Simulation summary

Within r2SCAN, NiAuIn4 (P4/mmm) is found to have a magnetic moment of 0.00 μ_B/atom.